Simulation summary

## HfSi3O8 in No. 71
PBEsol results
remark: doubtful: the cell and its end members may not have kept one structure
enthalpy of mixing ΔH_mix from the P42/mnm end members HfO2 and SiO2: 163.5 meV/atom

## hafnium(IV) silicate in No. 109
LDA results
remark: doubtful: it includes the strain energy of another functional's geometry
enthalpy of mixing ΔH_mix from the P42/mnm end members HfO2 and SiO2: 161.5 meV/atom